DFT results

crystal  symmetry  theory  hole mass (harmonic mean over directions) [m_e]
CdGaSbS  R3m  DFT (r2SCAN)  0.125